At the vdW-DF-C09 level, KOsF6 in R-3 shows a total magnetic moment per atom of 0.4 μ_B/atom.
According to r2SCAN-L, AgNiPt2 in P4/mmm has a total magnetic moment per atom of 0.3 μ_B/atom.
According to PBEsol, NiCo2Ir12 in I4/m has a total magnetic moment per atom of 0.2 μ_B/atom.
At the PBEsol level, LuY2Fe3Co6 in R-3m shows a total magnetic moment per atom of 1.1 μ_B/atom.
According to PBEsol, the (110) surface of RuCrP2 in Pmc21 (8.1 Å film) (remark: doubtful) has a total magnetic moment per atom of 0.2 μ_B/atom.
At the r2SCAN+D3(BJ)-ATM level, a 2D sheet of CuC4N2H4Cl2 in C2/m (2L) shows a total magnetic moment per atom of 0.1 μ_B/atom.
According to LDA, a sheet of CoO2 in R-3m (1 layer) has a total magnetic moment per atom of 0.3 μ_B/atom.
At the LDA level, a thin film exposing the (0001) face of Ni3Rh2 (t_film ≈ 10 Å, surface ∥ parent {111}_cubic) shows a total magnetic moment per atom of 0.3 μ_B/atom.
According to PBEsol, the (10-11) face of SnFe3Ge in R-3m (t_film = 12.7 Å) has a total magnetic moment per atom of 1.1 μ_B/atom.
According to HSE06, the (110) face of RhFe4Zr5 in P4/mmm (t_film = 6.7 Å) has a total magnetic moment per atom of 0.6 μ_B/atom.
According to PBEsol+SOC, the (110) face of CuMnZr2 in P4/mmm (t_film = 4.5 Å) (remark: doubtful) has a total magnetic moment per atom of 0.3 μ_B/atom.
According to MS0, Al3MnY3Ge2 in P-62m (remark: not the ground state) has a total magnetic moment per atom of 0.3 μ_B/atom.
At the r2SCAN level, the (100) surface of Mn2GaGe in I4mm (4.1 Å film) shows a total magnetic moment per atom of 1.7 μ_B/atom.
According to LDA, NiPt2Fe3 in P4/mmm has a total magnetic moment per atom of 1.6 μ_B/atom.
At the optB88-vdW level, IrRuSr8O12 in R-3 (remark: doubtful: the smearing may have much effect on the result) shows a total magnetic moment per atom of 0.1 μ_B/atom.
According to BEEF-vdW, Co5Ni4CuAg2 in Cm has a total magnetic moment per atom of 0.9 μ_B/atom.
According to PBEsol, Co8Nb3Ta in Imm2 (remark: doubtful) has a total magnetic moment per atom of 0.2 μ_B/atom.
According to HSEsol, the (11-20) face of Ni3CoFe2 in P-3m1 (t_film = 3.7 Å) (remark: doubtful: the cells may be in different spin or electronic states, so their differences needn't come from the stated change) has a total magnetic moment per atom of 1.8 μ_B/atom.
According to HSE06, a thin film exposing the (111) face of Pd3Eu (thickness ~7 Å, La replacing the outermost Eu atoms) has a total magnetic moment per atom of 0.6 μ_B/atom.
At the r2SCAN level, a thin film exposing the (010) face of InPt5 (thickness ~12 Å, Ni replacing the outermost Pt atoms) shows a total magnetic moment per atom of 0.3 μ_B/atom.
At the PBEsol level, Ag4PdNi3Mg in Imm2 shows a total magnetic moment per atom of 0.0 μ_B/atom.
At the HSE06 level, a sheet of FeTa2S6 in C2/m (1 layer) shows a total magnetic moment per atom of 0.2 μ_B/atom.
At the HSE06 level, a thin film exposing the (010) face of RuSrSi2 (film thickness ~8 Å, plane indexed on the ordered lattice, Fe replacing the outermost Ru atoms) shows a total magnetic moment per atom of 0.3 μ_B/atom.
At the PBEsol level, Co2La2Mg3 in C2/m shows a total magnetic moment per atom of 0.1 μ_B/atom.
At the TM level, the (110) surface of Ra2LaOsO6 in Fm-3m (12.2 Å film) (remark: not the ground state) shows a total magnetic moment per atom of 0.3 μ_B/atom.
At the LDA level, the (101) face of Ru3MoV2 in P4/mmm (t_film = 11.1 Å) shows a total magnetic moment per atom of 0.1 μ_B/atom.
According to PBEsol+U, the (101) face of U2O2Te in I4/mmm (t_film = 3.7 Å) has a total magnetic moment per atom of 1.2 μ_B/atom.
According to HSE06+D3(BJ), a 2D sheet of SnVHf2S8 in P2/m (1-layer slab) has a total magnetic moment per atom of 0.1 μ_B/atom.
According to HSE06, FePt2 in I4/mmm has a total magnetic moment per atom of 1.4 μ_B/atom.
At the HSE06 level, the (11-20) face of Ga4NiCo2Ir in R-3m (t_film = 4.1 Å) shows a total magnetic moment per atom of 0.4 μ_B/atom.
According to PBEsol, IrCaO4 in C2/c has a total magnetic moment per atom of 0.2 μ_B/atom.
At the PBEsol level, Pt5PdCo5Ni in Cm shows a total magnetic moment per atom of 1.0 μ_B/atom.